zircon-type HfSiO4, substitutional Al on the Si site, M_tot = 1 μ_B at q = 0, M_tot = 0 μ_B at q = -1 | DFT-HSE06 (remark: the same atoms are lower as another defect) | transition level above valence band (0/-1) 0.65 eV | transition level below conduction band (0/-1) 6.59 eV